## zircon-type ZrSiO4, +1% biaxial strain in the (110) plane
r²SCAN-L results
computed bandgap: 4.73 eV
lab value: unstrained ZrSiO4 (body-centred tetragonal, I41/amd): band gap 6.5 eV (approximate experimental value)

## GaAl3BP5 in R3m, rhombohedral, -2% biaxial strain in the (0001) plane
DD-PBE0 results
computed bandgap: 1.60 eV

## Fr2Li2Hg2Te3Se in C2, monoclinic
HSE06 hybrid DFT results
computed bandgap: 1.39 eV

## wurtzite boron phosphide in P63mc, hexagonal, +2.25% biaxial strain in the (11-20) plane, other dimensions held
DFT (PBEsol) results
computed bandgap: 0.88 eV
lab value: unstrained BP (sphalerite): band gap 2.1 eV (298 K, approximate)

## BaSrAl4S4Se4 in C222, orthorhombic, at 2 GPa
r2SCAN meta-GGA results
computed bandgap: 3.81 eV

## NaIn2I3 in Immm, orthorhombic
PBE0 results
computed bandgap: 2.79 eV

## ZrTiCSe in P-6m2
HISS results
computed bandgap: 0.00 eV

## ZrPtSn in P-62m, hexagonal
DFT (PBEsol) results
computed bandgap: 0.00 eV

## SrPb3S4 in R-3m, +1% uniaxial strain along [1-100], other dimensions held
HSE06 hybrid DFT results
computed bandgap: 1.48 eV

## HgGaI in P3m1
HSE06 hybrid DFT results
computed bandgap: 0.35 eV

## MoIr2CuAl4 in P4mm
HSE06 hybrid DFT results
computed bandgap: 0.00 eV

## Ba4H4At3I in I4mm, tetragonal
optB86b-vdW results
computed bandgap: 2.63 eV

## CdIn2SiO6 in R3, rhombohedral, +0.75% biaxial strain in the (0001) plane
DFT-LDA results
computed bandgap: 1.28 eV

## InGa3Sb4 in Pmm2
HSE06 hybrid DFT results
computed bandgap: 0.48 eV
lab value: Ga0.75In0.25Sb (alloy, F-43m): band gap 0.5 eV (polycrystal, 300 K, electrical and optical)

## 3R-tungsten diselenide
r²SCAN+D3(BJ) results
computed bandgap: 1.15 eV
lab value: WSe2 (P63/mmc): band gap 1.2 eV (indirect)

## Y2Fe4Si3Ge in Amm2, orthorhombic, +1.2% biaxial strain in the (001) plane
DFT (PBEsol) results
computed bandgap: 0.00 eV

## CaOF in C2/m
DD-r²SCANH results
computed bandgap: 8.08 eV

## GaAl2As2Sb in I-4m2, tetragonal, at 1.5 GPa
RS-DDH results
computed bandgap: 1.60 eV

## CdZn4Se4Te in R3m, at 2 GPa
GAM results
computed bandgap: 0.00 eV

## HgHfBr6 in R-3, rhombohedral
HSE06 hybrid DFT results
computed bandgap: 2.50 eV

## NiAu4Ag in P4/mmm, tetragonal, +1.5% shear strain between [100] and [001]
HSE06 hybrid DFT results
computed bandgap: 0.00 eV

## TaW2B6 in R-3m, -0.5% uniaxial strain along [11-20]
r²SCAN+SOC results
computed bandgap: 0.00 eV

## Lu2O2Se in P-3m1, on the lattice of Y2O2Se
DFT (PBEsol) results
computed bandgap: 1.78 eV

## Ta2NbIrNi2 in I4mm, tetragonal
HSE06 hybrid DFT results
computed bandgap: 0.00 eV